PBEsol + Landauer transport run on Ta at the Σ9 (221)[11̄0] symmetric tilt boundary in face-centred cubic Ir, occupying Ir lattice sites, 4.51 solutes per nm² (remark: the same calculation in r2SCAN missed its lab check on pure metals' clean boundaries; may not be converged) finished: solute contribution to the specific grain boundary resistance = 0.277 fΩ m², RA product = 0.888 fΩ m², ⟨R⟩, average electron reflection probability = 63.7 %, G/A (Landauer) = 0.7172 ×10¹⁵ S/m²
PBEsol ΔSCF on r²SCAN+rVV10 geometries run on α-cristobalite SiO₂(101) with 4.9 Q³ silanols/nm², C atom (in C8H17CoN2; bonded to 2 N and C) of the adsorbed product of the step O-H* + Co(iPr-amd)2 → O-Co(iPr-amd)* + HiPr-amd (iPr-amd = N,N'-diisopropylacetamidinato), coverage 0.61 × 10¹⁴ cm⁻² (remark: not checked against measurements; the product may have lower forms; less sure, as electrons probably drifted into a level that the hole pulls down) finished: C 1s binding energy shift relative to C bonded to 4 H in gas-phase CH₄ = 1.07 eV
LDA on rescaled PBEsol geometries run on Ni (nickel) (space group Fm3̄m, No. 225), (112) surface, off-cut from (111), not reconstructed (remark: not checked against measurements) finished: work function = 5.2 eV; vs measured: Ni (Fm-3m): work function 5.22 eV
RPBE//rev-vdW-DF2 run on reaction Ti(N(CH3)2)Cl2* → Ti(N(CH3)2)Cl* + Cl* on Si/Ti-terminated C54-TiSi2(131) (axes a < b < c) finished: ETS − EIS, with the adsorbed reactant as initial state = 0.79 eV